Calculated properties

amorphous Ga-Zn oxide (Ga:Zn = 2:1), mean spectrum of 8 random O atoms, defect-free, quenched sample 5, 1 eV broadening, energy scale calibrated to ZnO's measured peak | r2SCAN with a full core hole (remark: not checked against measurements; a learned potential made the glass) | peak cross-section of the O K-edge absorption (1st of 2 peaks) 1.11 Mb | peak cross-section of the O K-edge absorption (2nd of 2 peaks) 0.99 Mb
I-adsorbed Ge(100) (θ = 6.3 I/nm², clean starting surface: p(2×2), buckled dimers), reaction I(g) → I(surface), 1.28 nm² cell | rev-vdW-DF2//r2SCAN+rVV10 (remark: r2SCAN+rVV10 missed its lab check on metals) | mean reaction energy (from zero up to this coverage) -2.48 eV
thermal ALD of Ir on Ir(111) from Ir(hfac)(CO)2, then NH3, doses: 10 Pa for 2 s then 100 Pa for 10 s, with 5 s purges, hfac: hexafluoroacetylacetonate | a mean-field microkinetic model on optB88-vdW//rev-vdW-DF2 (worse than guessing on published processes) (remark: this model missed its lab check; the model has no sink for the precursor's carbon, so any that stays limits growth; self-limited growth) | net Ir growth per cycle (400 °C) 3.1 atoms/nm²
CH3CH2I(a) → CH3CHI(a) + H(a) on the Mo(110) surface with a preadsorbed oxygen density of 10.7 atoms/nm², 1.12 nm² cell | harmonic transition-state theory on rev-vdW-DF2 (remark: this method missed its lab check on clean surfaces' barriers; the layer has a lower arrangement that the search missed; the layer rearranges into a higher form than its reference, and a lower one may exist; further bonds break past the saddle) | log10 of the forward rate constant in s⁻¹ (200 °C) 1.3 | log10 of the forward rate constant in s⁻¹ (300 °C) 3.2 | log10 of the forward rate constant in s⁻¹ (400 °C) 4.6
Sn-doped antipolar orthorhombic Pbca Hf0.5Zr0.5O2 with 6.25% of the cation sites occupied by Sn, clamped to the polar phase's (111) plane at +2% biaxial strain, in its own lowest orientation, one quasi-random Hf15Zr15Sn2O64 cell | r2SCAN+rVV10 | volume per cation site 34.12 Å³ | mean in-plane stress (positive if tensile) 8.5 GPa
thermal ALD cycle NiCl2 / purge / O2 / purge for Ni on Ni(111), doses: 10 Pa for 2 s then 100 Pa for 10 s, with 5 s purges | a mean-field microkinetic model on r2SCAN+rVV10//rev-vdW-DF2 (worse than guessing on published processes) (remark: this model missed its lab check; the growth of metal is probably false, as such processes give oxides; growth may be false or begin too cold, as the functionals may put it too far downhill; saturation is unsure, as dense layers rebuild the surface; no growth of Ni, with solid NiO favoured) | net Ni growth per cycle (100 °C) 0.00 atoms/nm² | net Ni growth per cycle (200 °C) 0.00 atoms/nm² | net Ni growth per cycle (300 °C) 0.00 atoms/nm²
β-Si3N4(0001) with 6.0 × 10¹⁴ Si-H and 6.0 × 10¹⁴ NH cm⁻², etch step (*N)2(*NH)SiH + HF(g) → (*N)(*NH)SiHF + *NH (HF breaking the Si-N back bond (to *N)), 1.50 nm² cell | HSE06-D3(BJ)//r2SCAN+rVV10 with a CCSD(T) cluster correction (remark: r2SCAN+rVV10 missed its lab check on barriers) | activation barrier (from the adsorbed state) 1.03 eV | transition-state energy (relative to the separated reactants) 0.61 eV | reverse barrier 0.55 eV
dissociation of Al(N(CH3)2)2F* into Al(N(CH3)2)2* and F* on Al/Ru-terminated RuAl(110) | harmonic transition-state theory on rev-vdW-DF2 (remark: this method missed its lab check on barriers) | log10 of the forward rate constant in s⁻¹ (200 °C) 1.2 | log10 of the forward rate constant in s⁻¹ (300 °C) 3.5 | log10 of the forward rate constant in s⁻¹ (400 °C) 5.2 | log10 of the backward rate constant in s⁻¹ (300 °C, per site at unit coverages) 11.8 | log10 of the reaction probability per collision from the gas (300 °C) 0.0
clean Ru(0001), W atom (in Cl4W; bonded to 4 Cl, and to 3 Ru of the surface) of reacted WCl6 (split into Cl4W (on Ru) and 2 × Cl (on Ru)), coverage 0.99 per nm² | RPBE ΔSCF on r2SCAN+rVV10 geometries (remark: not checked against measurements; other products may be lower; less sure for a transition metal in a compound) | core-level W 4f7/2 binding-energy shift (relative to W bonded to 6 Cl in gaseous WCl6, after adding the adsorbate-free surface's work function) -5.62 eV
RuSi [Pm-3m], Mo on Ru's site | r2SCAN | Bader charge of Mo 0.00 e | magnetic moment of Mo 0 μB | relaxation volume 1.7 Å³ | shortest Mo-Si distance 2.52 Å | shortest Mo-Ru distance 2.98 Å
ZrO2:(V,N) in the polar Pca2₁ phase, 3.12% cation-site V and 1.56% anion-site N, stress-free, one quasi-random Zr31VO63N cell, uniform polarization reversal with oxygen crossing the cation planes, through Pbcm | HSE06 on r2SCAN+rVV10 geometries | calculated band gap (at the transition state) 3.79 eV
wurtzite AlN(0001) film sandwiched between two Pt(111) electrodes under short-circuit boundary conditions, 8 cation planes thick, fcc Pt strained to fit the film, abrupt single-domain model, with 1/3 N added for each outermost cation at its top interface, polarized toward the top interface | HSE06 band edges on the r2SCAN+rVV10 line-up (remark: this method missed its lab check; an electrode reconstructed) | electron barrier (interface that the polarization points away from) 3.58 eV | electron barrier (interface that the polarization points toward) 3.11 eV | hole barrier (interface that the polarization points away from) 2.08 eV | hole barrier (interface that the polarization points toward) 2.55 eV
rutile SnO2, indium–indium defect pair (In_Sn–In_Sn), charge +1, spin 3/2, about C1 symmetry, nucleus: In with 6 O at 2.07 to 2.30 Å, part of the defect, 2.29 Å from the atom with the most spin | HSE06 (remark: a lower, rearranged state exists; a state with opposed spins is lower; the ground state is unsure; the isotropic part lacks core polarization) | isotropic ¹¹⁵In hyperfine coupling a -33.7 MHz | axial ¹¹⁵In hyperfine coupling b (A∥ = a + 2b) -0.71 MHz
amorphous In-Zn oxide (In:Zn = 1:5), O atom (bonded to 4 Zn at 1.97 to 2.03 Å), defect-free, quenched sample 3 | r2SCAN with semicore states (remark: such values missed their lab check; a learned potential made the glass) | quadrupole coupling C_Q of ¹⁷O -2.24 MHz
amorphous In2O3, O atom (bonded to 3 In; 3.48 Å from the defect) at an O vacancy (charge +2; the missing O was bonded to 3 In; nearest metals In at 2.0 Å, In at 2.1 Å, In at 2.2 Å, In at 3.4 Å and In at 3.6 Å) | LAK on r2SCAN geometries (remark: such values missed their lab check; a learned potential made the glass) | quadrupole coupling C_Q of ¹⁷O 5.17 MHz
diamond cubic Si, selenium–platinum defect pair (Se_Si–Pt_Si), charge +1, spin 1/2, about C1 symmetry | r2SCAN on HSE06 geometries (remark: sensitive to the k-mesh) | net spin on all the Pt atoms 0.22 electrons | net spin on all the Se atoms 0.01 electrons | net spin on all the Si atoms 0.76 electrons
reaction Rh(C2H4)2(acac)* → Rh(CH3C(O)CHC(CH2)O)(C2H4)2* + H* on Rh(111) precovered with 15.9 Si per nm², 1.57 nm² cell, acac: acetylacetonate | RPBE//rev-vdW-DF2 | reverse activation barrier from the separately adsorbed products 1.69 eV | energy of the transition state relative to the gas-phase reactant 2.54 eV
amorphous gallium zinc oxide with an atomic Ga:Zn ratio of 5:1, O atom (of a hydroxyl; neighbours Ga at 2.01 Å (which has 4 O), Ga at 2.01 Å (3 O); H at 0.970 Å; 0.97 Å from the defect) at interstitial H (charge -1; as a hydroxyl; nearest metals Ga at 2.4 Å, Ga at 2.5 Å, Ga at 2.6 Å, Ga at 3.1 Å and Ga at 3.2 Å) | LAK on r2SCAN geometries (remark: such values missed their lab check; a learned potential made the glass; metals trap two of the electrons; includes a lasting rearrangement of the glass) | quadrupole coupling C_Q of ¹⁷O -7.00 MHz | field-gradient asymmetry η 0.37
OH⁻-mediated Si–O bond scission in aqueous SiF3-OSn(OH)3 (a molecular model of tin silicate), 3 further explicit waters, etchant at 1 mol/L, associative path | ωB97M-V/C-PCM//B3LYP-D4 (remark: this method missed its lab check; the change with temperature is unreliable; the metal has fewer neighbors than in many solids, so may react far more easily than its film; the metal may hold too few waters; forms with a further bridge, which can be much lower, were left out) | log10 of the Eyring rate per bond in s⁻¹ (80 °C, 1 mol/L of etchant) 6.7
Ni diffusion along the coincidence interface of Rh(111) with Ti-terminated TiN(111), matched at 16:13 surface cells, rotated by 13.9°, TiN strained by -0.4% and -0.4% | PBEsol (remark: the same calculation in r2SCAN missed its lab check; an idealized interface; metastable, as the host can rebuild around the defect) | energy of the pair of substitutional Ni and a vacancy on Rh sites above the most stable state of Ni there 1.60 eV
F-43m 3C-SiC with Be impurities filling 6.25% of the Si sites (N_Be = 3.0×10²¹ cm⁻³), periodic array of neutral dopants, at the undoped r2SCAN lattice, site symmetry -43m, no spin-orbit coupling | LAK on r2SCAN geometries (remark: not checked against measurements; another form is close in energy, and other methods may prefer it) | Fermi level below the valence band edge (undoped host with as many holes in jellium) 0.434 eV
structurally amorphous Ta48C12N40, melt-quenched | PBEsol (remark: some light atoms bonded to each other; a learned potential made the glass) | typical distance from C to the nearest C 3.09 Å | typical distance from C to the nearest N 2.79 Å | typical distance from C to the nearest Ta 2.10 Å | typical distance from N to the nearest N 2.67 Å | typical distance from N to the nearest Ta 2.03 Å | typical distance from Ta to the nearest Ta 2.86 Å
amorphous gallium zinc oxide with an atomic Ga:Zn ratio of 1:1, O atom (neighbours Ga at 1.88 Å (which has 4 O), Zn at 2.01 Å (4 O), Zn at 2.04 Å (4 O), Zn at 2.07 Å (4 O); 3.14 Å from the defect) at an O vacancy (charge +2; the missing O was bonded to 2 Ga and 1 Zn; nearest metals Ga at 3.0 Å, Zn at 3.0 Å, Ga at 3.0 Å, Ga at 3.0 Å and Ga at 3.7 Å) | r2SCAN with half a core hole (remark: such values missed their lab check; a learned potential made the glass; includes a lasting rearrangement of the glass) | shift of the onset of the O K-edge absorption (relative to the same atom without the defect) 1.02 eV | shift of the centroid of the O K-edge absorption (relative to the same atom without the defect) 0.25 eV
bare Co(0001), reaction TaCl5 → TaCl4* + Cl* (dissociative adsorption), 0.84 nm² cell | transition-state theory on rev-vdW-DF2//r2SCAN+rVV10 (remark: r2SCAN+rVV10 missed its lab check on barriers) | log10 of the rate constant of crossing the barrier in s⁻¹ (from the adsorbed state, 100 °C) 11.2 | log10 of the rate constant of crossing the barrier in s⁻¹ (from the adsorbed state, 200 °C) 11.5 | log10 of the rate constant of crossing the barrier in s⁻¹ (from the adsorbed state, 300 °C) 11.7 | log10 of the rate constant of crossing the barrier in s⁻¹ (from the adsorbed state, 400 °C) 11.8
reaction AlH3Cl* + NiCl* → AlH2Cl* + NiHCl* on the Al-terminated Ni2Al3(10-11) surface | RPBE//rev-vdW-DF2 | activation barrier from the separately adsorbed reactants 0.55 eV
F on O's site in amorphous In-Ga oxide (In:Ga = 1:2), at an O site originally bonded to Ga at 1.79 Å, Ga at 1.83 Å | HSE06 (remark: a learned potential made the glass; not checked against measurements; one site in one model; a lower form exists) | Fermi level, counted upwards from the conduction band minimum, at which the ion takes two electrons and parts into a neutral O vacancy and a distant ion (charge +1) -0.15 eV
zinc-blende-type AlN alloyed with Zn and Mo at cation fractions of 25% and 8.33%, respectively, stress-free, one quasi-random Al32Zn12Mo4N48 cell | LDA (remark: not checked against measurements) | lattice constant a 4.416 Å
In-Ga-Zn oxide (amorphous, 3:1:2 metal atomic ratio), O atom (bonded to 3 In and 1 Ga; 2.78 Å from the defect) at an O vacancy holding two H (charge 0; as two H on metals; the missing O was bonded to 2 In, 1 Ga and 1 Zn; nearest metals In at 2.0 Å, In at 2.2 Å, Ga at 2.3 Å, Zn at 2.8 Å and Ga at 3.3 Å) | HSE06 on r2SCAN geometries (remark: such values missed their lab check; a learned potential made the glass; includes a lasting rearrangement of the glass) | quadrupole coupling C_Q of ¹⁷O -2.92 MHz
monoclinic ZrO2 [#14], yttrium–aluminum defect pair (Y_Zr–Al_Zr), charge -1, spin 1/2, about C1 symmetry | DD-PBE0 on HSE06 geometries (remark: this charge is never the stable one) | net spin on all the Al atoms -0.01 electrons | net spin on all the O atoms 1.02 electrons | net spin on all the Y atoms 0.01 electrons | net spin on all the Zr atoms -0.02 electrons
gas-phase protolysis Mo((CH3)3CN)2Cl2 + N2H4 → Mo((CH3)3CN)2(NH2NH)Cl + HCl | ωB97M-V//ωB97X-D3(BJ) (remark: this method missed its lab check on transition metals' reaction enthalpies) | reaction enthalpy at 298 K 37.7 kJ/mol | Gibbs energy of reaction at 100 °C and 1 bar 48.9 kJ/mol | Gibbs energy of reaction at 200 °C and 1 bar 51.6 kJ/mol | Gibbs energy of reaction at 300 °C and 1 bar 54.1 kJ/mol | Gibbs energy of reaction at 400 °C and 1 bar 56.4 kJ/mol
amorphous In-Zn oxide (In:Zn = 5:1), O atom (bonded to 4 In; 3.30 Å from the defect) at an O vacancy (charge +2; the missing O was bonded to 4 In; nearest metals In at 2.1 Å, In at 2.4 Å, In at 2.6 Å, In at 3.1 Å and In at 3.1 Å) | r2SCAN (remark: such values missed their lab check; a learned potential made the glass) | quadrupole coupling C_Q of ¹⁷O -2.47 MHz | field-gradient asymmetry η 0.86
hydroxyl-covered (0001) face of alpha-Al2O3 bearing 15.3 bridged OH groups per square nanometre, surface O atom (bonded to H and 2 Al, and to La of the adsorbate; donating 2 H bonds to O; 0.1 Å above the adsorbate-free surface's top heavy atom) beside intact adsorbed LaCp3, coverage 0.73 per nm² | r2SCAN on r2SCAN+rVV10 geometries | Bader charge of O (ground state) -1.52 e | Bader charge of O (with the core hole, counting its charge) -0.94 e